Simulation summary

* Sn$_3$GeSi$_8$ (space group P1, no. 1): DFT-PBE (remark: doubtful: it includes the strain energy of another functional's geometry) energy of mixing from GeSi2 and SnSi2 in the C2/m structure 8.324 meV/atom